DFT results

Compound & Case & Theory & Remark & ¹⁷O NMR quadrupolar coupling parameter C_Q [MHz] & Asymmetry parameter η of the electric field gradient tensor \\
\hline
non-crystalline InGaZnO$_4$ & O atom (bonded to 2 In and 1 Zn; 3.33 Å from the defect) at interstitial H (charge -1; as H on metal; nearest metals In at 1.7 Å, Ga at 2.4 Å, In at 2.6 Å, In at 3.1 Å and In at 3.2 Å) & DFT (r2SCAN) & such values missed their lab check; a learned potential made the glass; usually not the lowest form at this charge & 4.98 & 0.40 \\